Calculations on the band of the symmetric C-H stretch of CH2 bonded to C and three Mo (one mode per cell) at the reacting site after the step ZnEt2 → ZnEt* + Et* on uncovered (110) face of molybdenum (in-plane cell area of 1.1 nm²) with rev-vdW-DF2 (remark: such values missed their lab check in r2SCAN+rVV10; the product may have lower forms) yield a harmonic wavenumber of 2573 cm-1.

With non-spin-polarized r2SCAN+rVV10//rev-vdW-DF2, we obtain for the reaction Al(C₂H₅)F* → Al(C₂H₅)* + F* on RuAl(110) (remark: the same calculation in rev-vdW-DF2 missed its lab check; these minima needn't be the lowest) a forward barrier from the local minimum just before the transition state of 0.341 eV and a reverse barrier from the local minimum just after the transition state of 0.032 eV.

Calculations on the Ag interstitial in zinc-blende gallium arsenide (charge +1, atom: Ag with 4 Ga at 2.62 Å and 6 As at 2.88 Å, part of the defect) with HSE06 ΔSCF on r2SCAN geometries (remark: such values missed their lab check, which had only other elements; one k-point can split like atoms by about 0.3 eV) yield a core-level Ag 3d binding-energy shift (relative to Ag on Ga's site at charge -2) of 2.29 eV.

With HISS + transition-state theory with a kT/h prefactor, we obtain for a (Ga2Al)≡N• dangling bond near the Si₃N₄/polar Al₀.₂₅Ga₀.₇₅N interfaces (1.0 Å into the Al0.25Ga0.75N from interface 2, the N face, (000-1), of Al0.25Ga0.75N against Si3N4, total charge 0, reaction: N-H → bare N + H on a nearby anion) (remark: one path at one site in one model; the bonds that change differ from those named; not checked against measurements) a log10 of the zero-point-corrected forward rate per second (at 125 °C) of 3.8, a log10 of the zero-point-corrected forward rate per second (at 400 °C) of 7.7, a log10 of the zero-point-corrected reverse rate per second (at 125 °C) of -1.0 and a log10 of the zero-point-corrected reverse rate per second (at 400 °C) of 4.9.

Calculations on an O atom (in NO; bonded to N) of reacted NO (inserted into a surface Si-Si bond) on Si(100)-(2×1), with one H on each dimer atom (coverage 0.85 per nm²) with HSE06 ΔSCF on r2SCAN+rVV10 geometries (remark: not checked against measurements; other products may be lower; less sure, as electrons probably drifted into a level that the hole pulls down; about the mean of a spin-split line) yield a core-level O 1s binding-energy shift (relative to O bonded to 2 H in gaseous H2O) of -4.94 eV.

Calculations on Be on a lattice site in ruthenium (space group P6₃/mmc) with RPBE on r2SCAN geometries (remark: not checked against measurements) yield a solution energy (against bulk Be) of 0.42 eV.

With r2SCAN+rVV10 on rev-vdW-DF2 geometries, we obtain for an ordered monolayer of the alcohol C8H18O (R-OH → RO* + H*, R = octyl, H* on a surface anion) on bare RuO₂(110) surface (3.4 molecules/nm², 2 per cell) (remark: not checked against measurements; r2SCAN+rVV10's magnetism here may be an artefact) a work function of the uncoated surface of 5.61 eV.

Calculations on an O vacancy with added 2 H near the interface of amorphous HfO2 on amorphous SiO2 (1.2 Å into the amorphous HfO2 from interface 1) with HSE (remark: one site in one model; not checked against measurements) yield a binding energy (positive if bound) relative to 2 separate atoms of interstitial H 3.8 Å into the amorphous HfO2 (Fermi level at the CBM of amorphous HfO2) of -1.21 eV.

Calculations on the band of the O-H stretch of weakly hydrogen-bonded OH bonded to Ga and W (one mode per cell) at the reacting site after the step O-WF5* + H2O → O-WF4(OH)* + HF (earlier: WF6 binds at O-H and loses F as HF) on amorphous InGaZnO4 with 6.9 OH per nm² (1.2 nm² cell) with r2SCAN+rVV10 (remark: not checked against measurements; one small patch, and a learned potential made the glass; the product may have lower forms) yield an infrared intensity (per cell, field normal to the surface) of 56 km/mol.

Calculations on an O monovacancy next to a Ta dopant on a Zr site in monoclinic zirconium dioxide (space group P2₁/c) (charge -3, on the O site with 3 Zr at 2.05 to 2.16 Å, atom: O with 3 Zr at 2.07 to 2.29 Å and 1 Ta at 2.15 Å, 2.1 Å from the defect) with HSE06 ΔSCF on r2SCAN geometries (remark: such values missed their lab check) yield a core-level O 1s binding-energy shift (relative to the same site in the perfect crystal) of -0.80 eV and a core-level O 1s binding-energy shift (relative to the mean over O's sites in the perfect crystal) of -0.56 eV.

With r²SCAN, we obtain for a Ga atom (bonded to 4 O; 3.89 Å from the defect) at an O vacancy with one H 2.6 Å away (charge -1; as H on metal; the missing O was bonded to 4 Ga; the metals nearest to the vacant site are Ga at 1.5 Å, Ga at 1.8 Å, Ga at 2.3 Å, Ga at 2.3 Å and Ga at 3.3 Å) in amorphous Ga₂O₃ (remark: such values missed their lab check; a learned potential made the glass; metals trap two of the electrons) a quadrupole coupling C_Q of ⁷¹Ga of 13.7 MHz and a field-gradient asymmetry η of 0.58.

Calculations on the reaction SiH(CH3)3* → SiH(CH3)2* + CH3* on Ir(111) precovered with 1.9 hfac per nm² (1.61 nm² cell, hfac: hexafluoroacetylacetonate) with RPBE//rev-vdW-DF2 (remark: the barrier may be too high, as the path starts above the reactants' lowest state; the clean surface's value is doubtful; the clean surface's cell may differ in width; further bonds break past the saddle) yield an energy of the transition state less that on the clean surface, both relative to the gas of 1.60 eV.

Calculations on the breaking of the Si-N bond of the SiN_x model cluster Si(OH)₃-NHSi(NH₂)₃ by the HF/H₃O⁺ pair in water (associative route in 1 M pre-associated etchant with 3 extra explicit solvent waters, an alternative to the lowest-lying route located) with LC-ωPBE-D3(BJ)/SMD//B3LYP-D4 (remark: this method missed its lab check; ωB97M-V's Si-N barriers are far below those from measured etch rates) yield a Gibbs energy barrier at 25 °C (largest rise from the reactants or any minimum reached first) of 52.7 kJ/mol.

With PBE0-D3(BJ)/SMD//B3LYP-D4 with no outer waters, we obtain for the solution equilibrium [TiO(C₂H₃O₂)(OH)₃(H₂O)]^2- + C₂H₄O₂ <=> [TiO(C₂H₃O₂)₂(OH)₂]^2- + 2 H₂O with water as the solvent (ligand, in any protonation state: acetate) (remark: not checked against measurements, and ωB97M-V/SMD's mean absolute error on binding constants is 9.3 log units) a log10 of the equilibrium constant at 25 °C of 8.0.

With LAK on r2SCAN geometries, we obtain for a Zn atom (bonded to 4 O; 3.68 Å from the defect) at interstitial H (charge -1; as H on metal; nearest metals Zn at 1.6 Å, Zn at 1.8 Å, Zn at 2.2 Å, Zn at 3.3 Å and Zn at 3.3 Å) in amorphous InZnO_x (In/Zn = 1/5) (remark: such values missed their lab check; a learned potential made the glass; usually not the lowest form at this charge; includes a lasting rearrangement of the glass) a quadrupole coupling C_Q of ⁶⁷Zn of 24.8 MHz.

With one-shot HSE06 on r2SCAN+rVV10 orbitals and geometries, we obtain for I41/amd TiO₂ (anatase) as a freestanding (101) slab 6 cation layers thick (2×1 cell with bare faces: 1 Ce substituted for Ti, 39 Å² cell, dopant layer = 2nd cation layer from the surface) (remark: not checked against measurements) a solution energy (taking up fluorite CeO2 and giving off rutile TiO2) of 1.786 eV per Ce.